Calculated properties

DFT (r2SCAN) run on monoclinic molybdenum diphosphide [C2/m], (001)-plane biaxial strain: +3% finished: DOS within ~0.2 eV of EF = 0.305 states/eV per atom
DFT (r2SCAN) run on cubic FePb₂TaSe₆ [Fm3̄m] finished: DOS within ~0.2 eV of EF = 0.429 states/eV per atom, spin polarisation near the Fermi level = -54.72 %, largest local spin magnetic moment μ_spin = 3.565 Bohr magnetons
DFT (r2SCAN) run on orthorhombic TiTaAl₂ [Pmmm] finished: DOS within ~0.2 eV of EF = 0.550 states/eV per atom, mean carrier speed at the Fermi energy = 4.594 10⁵ m/s
DFT (LDA) run on FeCrSiGe [P21], +0.5% biaxial strain in the (100) plane finished: DOS within ~0.2 eV of EF = 0.827 states/eV per atom, spin polarisation near the Fermi level = -25.83 %, largest local spin magnetic moment μ_spin = 0.880 Bohr magnetons
DFT-PBEsol run on rhombohedral Sb [R-3m], +1.5% biaxial strain in the (0001) plane (remark: doubtful) finished: DOS within ~0.2 eV of EF = 0.083 states/eV per atom
DFT-PBEsol run on tetragonal CaPbTi₂S₆ [P4/mmm] finished: DOS within ~0.2 eV of EF = 0.293 states/eV per atom
DFT (r2SCAN) run on SnNb2CGe2 [I-4m2] (remark: doubtful) finished: DOS within ~0.2 eV of EF = 0.425 states/eV per atom
rVV10 run on B2 ruthenium monoaluminide finished: DOS within ~0.2 eV of EF = 0.838 states/eV per atom, mean carrier speed at the Fermi energy = 5.304 10⁵ m/s